H-covered Si(110), reaction CH3(g) + H* → CH4(g) (abstraction by a radical) at a surface Si atom, 1.25 nm² cell by HSE06-D3(BJ)//r2SCAN+rVV10 (remark: its k-points omit Γ, so the gap may be too wide) -> slab LUMO energy relative to vacuum after the reaction step (any gaseous product removed) -3.70 eV